Computed values

Sc6Si2C (space group Fm-3m), (111) surface, 20.0 Å film
functional: DFT (PBEsol)
E_vac − EF: 3.70 eV

barium calcium sulfide Ba2CaS3 (space group Immm), (010) facet, 12.3 Å film
functional: PET-MAD-S 1.6+D3(BJ) (machine-learned potential)
surface energy per unit area: 0.48 J/m^2

barium gold tin sulfide BaAu2SnS4 (space group I222)
functional: DFT (PBEsol)
mean atomic volume: 25.4 Å³/atom

intermetallic Y3Ag2Al7 (space group C2/m), nickel incorporated on the aluminum sublattice (6-fold site), 1 in 21
functional: DFT (r2SCAN)
ΔE_sub: 0.03 eV

intermetallic Ir8Pt (space group I4/mmm), (101) facet, 6.9 Å film
functional: hybrid DFT (HSE06)
E_vac − EF: 5.15 eV

ZnSnPBi (space group Cc)
functional: PET-MAD-S 1.6 (machine-learned potential)
modulus of rigidity (Hill average): 26.87 GPa
Young's modulus (Voigt–Reuss–Hill average): 68.41 GPa
highest zone-center phonon frequency of the computed cell: 322.2 1/cm
νH: 0.273
polycrystalline longitudinal sound velocity: 3.695 km/s
transverse sound velocity vt of the polycrystalline aggregate: 2.065 km/s

zirconium molybdenum silicide ZrMoSi (space group Pnma)
functional: DFT (r2SCAN)
electronic density of states near the Fermi level (within about 0.4 eV): 0.435 states/eV per atom

Mo3N2 (space group R-3c), (10-11) surface, 8.3 Å film
functional: DFT (r2SCAN)
average nearest-neighbour interatomic distance: 2.045 Å
distance between the top and bottom atomic planes of the slab: 7.359 Å
shortest interatomic contact: 1.961 Å

AcHO2 (space group P21)
functional: hybrid DFT (HSE06)
theoretical direct gap Eg,dir: 5.220 eV

In8PAs3Sb4 (space group Pm), neutral As-on-In antisite (site 8 of 8), 32-atom cell, from the pure elements
functional: r²SCAN+D3(BJ)-ATM
E_f: 1.84 eV

platinum lead bismuth iodide PtPbBi6I12 (space group R-3), selenium incorporated on the iodine sublattice (2-fold site), 1 in 24
functional: HSE06+D3(BJ)
remark: doubtful: it includes the strain energy of another functional's geometry
ΔE_sub: 1.04 eV

TiMo5Al2 (space group P-4m2)
functional: MACE-MPA-0 (machine-learned potential)
elastic tensor component C44: 83.88 GPa
νH: 0.303